Calculated properties

crystal & space group & case & theory & remark & conduction-band effective mass [m₀] \\
\hline
MgS5SeZn5 & P3m1 & - & r2SCAN & - & 0.19 \\
BeCs2Si & Cmcm & - & PBEsol & - & 0.58 \\
GeK2Se4Zn & P4/nbm & - & PBEsol & - & 0.57 \\
HOY & F-43m & same cell size and shape as LaOH & r2SCAN & - & 0.69 \\
C6H4N2O4 & P2_1/c & at a pressure of 4.5 GPa & SCAN+rVV10 & - & 2.12 \\
thiophosphoryl fluoride & Pmn2_1 & - & rev-vdW-DF2 & - & 0.63 \\
C10H10O4S2 & P-1 & at a pressure of 6 GPa & rVV10 & doubtful & 1.91 \\
AlCuSTe & P1 & - & MS0 & - & 0.26 \\
Ag2F5OSb & Imm2 & - & HSE06 & - & 0.56 \\
InGaO3 & P61 & - & r2SCAN & - & 0.33 \\
C2H9N11O8 & C2/c & - & LDA & doubtful & 5.38 \\
N2SrZr & I-42d & at a pressure of 1.5 GPa & LAK & - & 0.61 \\